Calculated properties

kesterite SnZnAg<sub>2</sub>Te<sub>4</sub>, temperature: 120 by HSE → lattice thermal conductivity in its best direction at 120 K by the Boltzmann equation in HSE06 5.87 W/(m K), mean lattice thermal conductivity with one isotope of each element at 120 K by the Boltzmann equation in HSE06 5.83 W/(m K), share of the heat-carrying phonons' scattering that is by four-phonon collisions at 120 K by the Boltzmann equation in HSE06 11.4 %, free path beyond which half of the heat is carried at 120 K by the Boltzmann equation in HSE06 441.0 nm, lattice thermal conductivity along a at 120 K by the Boltzmann equation in HSE06 5.87 W/(m K), lattice thermal conductivity along b at 120 K by the Boltzmann equation in HSE06 5.87 W/(m K)